Task: estimate the r²SCAN result for Zr3NiIrPdAl3 [P-6].
Answer: n(Zr 4d) per atom summed over filled states 3.0, centroid of the occupied Zr 4d PDOS (E_F = 0) -2.55 eV, n(Ni 3d) per atom summed over filled states 8.9, centroid of the occupied Ni 3d PDOS (E_F = 0) -2.25 eV, n(Ir 5d) per atom summed over filled states 7.9 and centroid of the occupied Ir 5d PDOS (E_F = 0) -3.43 eV

Task: estimate the r²SCAN result for AuIrMg₂ [P4/mmm].
Answer: n(Ir 5d) per atom summed over filled states 8.6, centroid of the occupied Ir 5d PDOS (E_F = 0) -2.28 eV, n(Au 5d) per atom summed over filled states 9.8 and centroid of the occupied Au 5d PDOS (E_F = 0) -5.20 eV

Task: estimate the r²SCAN result for Bi₂Pd₅Sb₂ [C2/m].
Answer: n(Pd 4d) per atom summed over filled states 9.4, centroid of the occupied Pd 4d PDOS (E_F = 0) -3.06 eV, n(Bi 6s) per atom summed over filled states 1.9, centroid of the occupied Bi 6s PDOS (E_F = 0) -10.79 eV, n(Bi 6p) per atom summed over filled states 3.0 and centroid of the occupied Bi 6p PDOS (E_F = 0) -3.53 eV

Q: What does r²SCAN give for H₂O₇P₂Yb [C2/c]?
A: The n(P 3p) per atom summed over filled states is 0.8, the centroid of the occupied P 3p PDOS (E_F = 0) is -10.25 eV, the n(O 2p) per atom summed over filled states is 4.3 and the centroid of the occupied O 2p PDOS (E_F = 0) is -8.42 eV.

Q: What does r²SCAN+rVV10 give for SbTe3 [C2/m]?
A: The n(Sb 5s) per atom summed over filled states is 1.9, the centroid of the occupied Sb 5s PDOS (E_F = 0) is -9.16 eV, the n(Sb 5p) per atom summed over filled states is 3.1, the centroid of the occupied Sb 5p PDOS (E_F = 0) is -3.37 eV, the n(Te 5s) per atom summed over filled states is 1.9 and the centroid of the occupied Te 5s PDOS (E_F = 0) is -11.57 eV.

Task: estimate the r²SCAN result for AlBa₂CaSn₂ [Ibam].
Answer: n(Ba 5p) per atom summed over filled states 6.0, centroid of the occupied Ba 5p PDOS (E_F = 0) -14.68 eV, n(Al 3p) per atom summed over filled states 2.1, centroid of the occupied Al 3p PDOS (E_F = 0) -3.61 eV, n(Sn 5s) per atom summed over filled states 1.6 and centroid of the occupied Sn 5s PDOS (E_F = 0) -7.39 eV

Task: estimate the r²SCAN result for Ca2IrZn3Ge4 [P-4m2].
Answer: n(Ir 5d) per atom summed over filled states 8.3, centroid of the occupied Ir 5d PDOS (E_F = 0) -2.68 eV, n(Zn 3d) per atom summed over filled states 9.9, centroid of the occupied Zn 3d PDOS (E_F = 0) -7.94 eV, n(Ge 4s) per atom summed over filled states 1.7 and centroid of the occupied Ge 4s PDOS (E_F = 0) -8.93 eV

Q: What does r²SCAN+rVV10 give for hexagonal Sb₂Te [P3̄m1]?
A: The n(Te 5p) per atom summed over filled states is 4.2 and the centroid of the occupied Te 5p PDOS (E_F = 0) is -3.40 eV.

Q: What does r²SCAN give for AsLaTi [P4/nmm]?
A: The n(La 5d) per atom summed over filled states is 2.3, the centroid of the occupied La 5d PDOS (E_F = 0) is -1.93 eV, the n(La 4f) per atom summed over filled states is 0.2, the centroid of the occupied La 4f PDOS (E_F = 0) is -1.57 eV, the n(Ti 3d) per atom summed over filled states is 2.9 and the centroid of the occupied Ti 3d PDOS (E_F = 0) is -1.20 eV.

Task: estimate the r²SCAN result for CuIn₅LaPt [Imm2].
Answer: n(La 5d) per atom summed over filled states 2.0, centroid of the occupied La 5d PDOS (E_F = 0) -2.35 eV, n(La 4f) per atom summed over filled states 0.2, centroid of the occupied La 4f PDOS (E_F = 0) -1.49 eV, n(Pt 5d) per atom summed over filled states 9.0 and centroid of the occupied Pt 5d PDOS (E_F = 0) -3.67 eV

Q: What does r²SCAN give for GeLa₆Zn₅ [Cmmm]?
A: The n(La 5d) per atom summed over filled states is 2.5, the centroid of the occupied La 5d PDOS (E_F = 0) is -1.64 eV, the n(La 4f) per atom summed over filled states is 0.2, the centroid of the occupied La 4f PDOS (E_F = 0) is -0.97 eV, the n(Zn 3d) per atom summed over filled states is 9.9 and the centroid of the occupied Zn 3d PDOS (E_F = 0) is -7.18 eV.

Task: estimate the r²SCAN result for PdRu₂Sc₄Zn [R3̄m].
Answer: n(Zn 3d) per atom summed over filled states 9.9 and centroid of the occupied Zn 3d PDOS (E_F = 0) -7.45 eV

Q: What does r²SCAN+rVV10 give for CeIO [P4/nmm]?
A: The n(Ce 5d) per atom summed over filled states is 1.3, the mean energy of the filled cerium 5d states measured from the valence band edge is -4.97 eV, the n(Ce 4f) per atom summed over filled states is 1.2, the mean energy of the filled cerium 4f states measured from the valence band edge is -0.54 eV, the n(O 2p) per atom summed over filled states is 4.7 and the mean energy of the filled oxygen 2p states measured from the valence band edge is -4.82 eV.

Q: What does r²SCAN give for GaNi₂Pd [P4/mmm]?
A: The n(Ni 3d) per atom summed over filled states is 8.8, the centroid of the occupied Ni 3d PDOS (E_F = 0) is -1.71 eV, the n(Pd 4d) per atom summed over filled states is 9.3, the centroid of the occupied Pd 4d PDOS (E_F = 0) is -3.74 eV, the n(Ga 4s) per atom summed over filled states is 1.3 and the centroid of the occupied Ga 4s PDOS (E_F = 0) is -7.09 eV.

Q: What does r²SCAN give for AgGaY [P6̄2m]?
A: The n(Y 4d) per atom summed over filled states is 2.1, the centroid of the occupied Y 4d PDOS (E_F = 0) is -1.92 eV, the n(Ag 4d) per atom summed over filled states is 9.7, the centroid of the occupied Ag 4d PDOS (E_F = 0) is -4.99 eV, the n(Ga 4s) per atom summed over filled states is 1.3 and the centroid of the occupied Ga 4s PDOS (E_F = 0) is -6.34 eV.

Task: estimate the r²SCAN result for As₂PSc₆Te₃ [C2/m].
Answer: n(P 3p) per atom summed over filled states 4.1, centroid of the occupied P 3p PDOS (E_F = 0) -3.60 eV, n(Te 5s) per atom summed over filled states 1.7, centroid of the occupied Te 5s PDOS (E_F = 0) -12.31 eV, n(Te 5p) per atom summed over filled states 4.7 and centroid of the occupied Te 5p PDOS (E_F = 0) -3.93 eV

Q: What does r²SCAN give for As₄HfNi₃PdTi₂ [Pm]?
A: The n(Pd 4d) per atom summed over filled states is 9.1, the centroid of the occupied Pd 4d PDOS (E_F = 0) is -3.95 eV, the n(As 4s) per atom summed over filled states is 1.6, the centroid of the occupied As 4s PDOS (E_F = 0) is -12.33 eV, the n(As 4p) per atom summed over filled states is 3.8 and the centroid of the occupied As 4p PDOS (E_F = 0) is -4.50 eV.

Task: estimate the r²SCAN result for LaMg2Zn2Sn2 [R-3m].
Answer: n(La 5d) per atom summed over filled states 2.4, centroid of the occupied La 5d PDOS (E_F = 0) -2.39 eV, n(La 4f) per atom summed over filled states 0.2, centroid of the occupied La 4f PDOS (E_F = 0) -1.64 eV, n(Zn 3d) per atom summed over filled states 10 and centroid of the occupied Zn 3d PDOS (E_F = 0) -8.14 eV

Task: estimate the r²SCAN result for La3Pd3Ge [Imm2].
Answer: n(La 5d) per atom summed over filled states 2.0, centroid of the occupied La 5d PDOS (E_F = 0) -2.16 eV, n(La 4f) per atom summed over filled states 0.2, centroid of the occupied La 4f PDOS (E_F = 0) -1.94 eV, n(Pd 4d) per atom summed over filled states 9.2 and centroid of the occupied Pd 4d PDOS (E_F = 0) -3.35 eV

Task: estimate the r²SCAN result for AgCa₂Rh₅Si₂ [P4/mbm].
Answer: n(Rh 4d) per atom summed over filled states 8.6, centroid of the occupied Rh 4d PDOS (E_F = 0) -2.34 eV, n(Ag 4d) per atom summed over filled states 9.8, centroid of the occupied Ag 4d PDOS (E_F = 0) -4.30 eV, n(Si 3p) per atom summed over filled states 2.7 and centroid of the occupied Si 3p PDOS (E_F = 0) -4.15 eV

Q: What does r²SCAN give for La2CoP [Amm2]?
A: The n(P 3p) per atom summed over filled states is 3.8 and the centroid of the occupied P 3p PDOS (E_F = 0) is -3.26 eV.

Q: What does r²SCAN+rVV10 give for GaKS₄Sn [P1̄]?
A: The n(K 3p) per atom summed over filled states is 6.0, the mean energy of the filled potassium 3p states measured from the valence band edge is -12.73 eV, the n(Ga 4s) per atom summed over filled states is 0.9, the mean energy of the filled gallium 4s states measured from the valence band edge is -7.05 eV, the n(Ga 4p) per atom summed over filled states is 1.7 and the n(Sn 5s) per atom summed over filled states is 1.2.

Task: estimate the r²SCAN+rVV10 result for Cl₁₂La₇Zn [R3̄].
Answer: n(Cl 3p) per atom summed over filled states 5.4 and mean energy of the filled chlorine 3p states measured from the valence band edge -5.38 eV

Q: What does r²SCAN+rVV10 give for C13H15NO [P-1]?
A: The n(N 2p) per atom summed over filled states is 3.7 and the mean energy of the filled nitrogen 2p states measured from the valence band edge is -5.95 eV.